Computed values

formula & case & method & minimum Si–Ru separation [Å] & minimum Si–Al separation [Å] & QTAIM (Bader) atomic charge of the Si solute [e] & increase in normal expansion over the pure, solute-free grain boundary [Å] \\
\hline
CsCl-type RuAl bicrystal with Si-for-Al substitution at its Σ5 (310)[001] symmetric tilt boundary & segregant areal density 1.18 nm^-2 & DFT (r2SCAN) & 2.35 & 2.77 & 0.72 & -0.02 \\